First-principles data

- V_O near the a-HfO₂/a-In₃GaZn₂O₈ interface, 3.9 Å deep in the a-In₃GaZn₂O₈ layer measured from interface 2, bonded to 4 In: HSE06 (remark: one site in one model; the defect moves or rebonds away from this site) net spin moment of the cell at charge +2 0.00 Bohr magnetons, shortest In-In distance across the vacancy in charge state +2 3.27 angstrom
- an O vacancy with 2 N in place of 2 O beside it near the interface of amorphous HfO2 on amorphous In2O3, 5.4 Å into the amorphous HfO2 from interface 1: HSE06 (remark: one site in one model; the defect moves or rebonds away from this site) net spin moment of the cell at charge +4 0.00 Bohr magnetons
- an O vacancy near the interface of amorphous SiO2 on amorphous InGaZnO4 (model 2), 2.9 Å into the amorphous SiO2 from interface 1, at a site bonded to 2 Si: HSE06 (remark: one site in one model; the defect moves or rebonds away from this site) net spin moment of the cell at charge +1 1 Bohr magnetons, shortest Si-Si distance across the vacancy in charge state +1 5.92 angstrom, max. Hirshfeld spin per atom (In, q = +1) 0.46 Bohr magnetons
- near-interface Si dangling bond with two Si and one O back-bonds at SiO₂ on Si-strained Si₀.₇₅Ge₀.₂₅(001), 0.8 Å from interface 2 on the Si₀.₇₅Ge₀.₂₅ side: HSE06 (remark: one site in one model) net spin moment of the cell at charge -1 0.00 Bohr magnetons, minimum bond length at the Si atom (Si–O bond), charge state -1 1.682 angstrom, Q(Si) from IAO analysis, charge state -1 0.26 e